Calculated properties

At the r2SCAN+rVV10 level, CH2B3N3 [Pmm2] shows a ρ of 2.00 g cm⁻³ and a cohesive energy per atom of 6.07 eV atom⁻¹.
According to r2SCAN+rVV10, HgAl2Si3As4 [C2] has a ρ of 4.69 g cm⁻³, an E<sub>compound</sub> − E<sub>competing</sub> phases of 101 meV/atom and a cohesive energy per atom of 3.68 eV atom⁻¹.
At the DFT (r2SCAN) level, Al<sub>2</sub>NSiZr<sub>3</sub> [Fd-3m] shows a ρ of 5.51 g cm⁻³, an E<sub>compound</sub> − E<sub>competing</sub> phases of 206 meV/atom, a cohesive energy per atom of 5.71 eV atom⁻¹ and a total density of states (TDOS) at E<sub>F</sub> of 0.40 per eV per atom.
According to r2SCAN+U, MoNbO<sub>4</sub> [P-42<sub>1</sub>m] has a ρ of 5.83 g cm⁻³ and an E<sub>compound</sub> − E<sub>competing</sub> phases of -51 meV/atom.
In the lab, BiSI (Pnma) shows a density of 6.87 g/cm³ (298 K, X-ray). According to DFT (r2SCAN), demicheleite-(I) (BiSI) [Pnma] has a ρ of 6.22 g cm⁻³, an E<sub>compound</sub> − E<sub>competing</sub> phases of -11 meV/atom and a cohesive energy per atom of 2.65 eV atom⁻¹.
At the DFT (r2SCAN) level, Al<sub>2</sub>As<sub>4</sub>GaLiSn [R3m] shows a ρ of 4.22 g cm⁻³, an E<sub>compound</sub> − E<sub>competing</sub> phases of 26 meV/atom and a cohesive energy per atom of 3.42 eV atom⁻¹.
According to r2SCAN+U, MnRh2O4 [Fd-3m] has a ρ of 6.70 g cm⁻³ and an E<sub>compound</sub> − E<sub>competing</sub> phases of -15 meV/atom.
Measurements on CaZrO3 (perovskite type, Pnma) find a density of 4.621 g/cm³ (X-ray cell volume). According to r2SCAN+rVV10, CaZrO3 [R-3c] has a ρ of 4.56 g cm⁻³, an E<sub>compound</sub> − E<sub>competing</sub> phases of 38 meV/atom and a cohesive energy per atom of 6.96 eV atom⁻¹.
According to r2SCAN+rVV10, BaCaCdSb2 [Cmc21] has a ρ of 5.40 g cm⁻³ and a cohesive energy per atom of 3.34 eV atom⁻¹.
According to DFT (r2SCAN), Li4Al4Ti2Nb4WO25 [P1] has a ρ of 4.32 g cm⁻³, an E<sub>compound</sub> − E<sub>competing</sub> phases of 125 meV/atom and a cohesive energy per atom of 6.21 eV atom⁻¹.
At the DFT (r2SCAN) level, Mo<sub>3</sub>N<sub>4</sub>Ta<sub>3</sub> [P4mm] shows a ρ of 12.72 g cm⁻³, an E<sub>compound</sub> − E<sub>competing</sub> phases of 62 meV/atom, a cohesive energy per atom of 6.85 eV atom⁻¹ and a total density of states (TDOS) at E<sub>F</sub> of 0.30 per eV per atom.
According to DFT (r2SCAN), BaAlGe [P-6m2] has a ρ of 4.61 g cm⁻³, an E<sub>compound</sub> − E<sub>competing</sub> phases of -22 meV/atom, a cohesive energy per atom of 3.74 eV atom⁻¹ and a total density of states (TDOS) at E<sub>F</sub> of 0.46 per eV per atom.